Computed values

Calculations on Mg2Cd2HgTe5 (R3m) (-1.2% biaxial strain in the (0001) plane) with r²SCAN yield a lowest optical-branch frequency at the BZ center (negative for an imaginary mode) of 18.19 cm-1.
With RPA@r2SCAN, we obtain for TiPd2In (No. 225) a ΔEf of -0.64 eV/atom.
Calculations on MgZn3Ge4As8 (P1) with r2SCAN+rVV10 yield an average volume per atom of 22.8 Å³ per atom.
Calculations on MgZr4Zn (No. 123) with r²SCAN yield a ρλ along the c-axis of 24.27 10⁻¹⁶ Ω m².
Calculations on CaZrIr2 (P4/mmm) (-1.5% biaxial strain in the (001) plane) with r²SCAN yield an average volume per atom of 18.5 Å³ per atom.
With r²SCAN, we obtain for MgAu2SiSSe3 (No. 8) a ⟨d⟩ from the Au site to its 4 NNs of 2.661 Å.
Calculations on NbNi4 (No. 87) (on the lattice of NbPt4) with HSE yield a density of states within about 0.2 eV of the Fermi energy of 0.664 states/eV per atom.
Calculations on In5AlN3P3 (No. 156) (+3.6% shear strain between [0001] and [1-100]) with r²SCAN yield a lowest optical-branch frequency at the BZ center (negative for an imaginary mode) of 35.46 cm-1.
Calculations on WRu5 (P-62m) with HSE yield a lowest optical-branch frequency at the BZ center (negative for an imaginary mode) of 137.2 cm-1.
Calculations on BeCd4S5 (No. 82) (at 0.5 GPa) with HSE yield a calculated minimum direct band gap of 2.619 eV.
With GGA-PBEsol, we obtain for CaSiAs2 (No. 122) a lowest optical-branch frequency at the BZ center (negative for an imaginary mode) of 56.50 cm-1.
Calculations on Cd4HgSe5 (No. 160) with r2SCAN+D4 yield a calculated band gap of 0.47 eV.